Computed values

Calculations on Ba$_{4}$AsTe$_{2}$I [I4/mmm, No. 139] with DFT (PBEsol) yield a bulk modulus K of 30 GPa.